low-density a-InGaZnO4 model with ρ = 5.53 g·cm⁻³, O atom (neighbours Zn at 1.88 Å (which has 3 O), Ga at 1.89 Å (4 O), Zn at 2.07 Å (4 O), Zn at 2.09 Å (4 O); 2.21 Å from the defect) at an O vacancy (charge +2; the missing O was bonded to 2 Ga and 3 Zn; nearest metals Zn at 2.1 Å, Ga at 2.2 Å, Zn at 2.4 Å, Zn at 2.4 Å and Ga at 2.8 Å), 1 eV broadening, energy scale calibrated to ZnO's measured peak; r²SCAN with half a core hole (remark: not checked against measurements; a learned potential made the glass; includes a lasting rearrangement of the glass); absorption cross-section at the only O K-edge peak: 1.49 Mb